First-principles data

Crystal	Space group	Functional	Remark	ω_max(Γ) [cm⁻¹]
cesium indium chloride (CsInCl2)	Cmcm, no. 63	PBEsol	without LO-TO splitting	160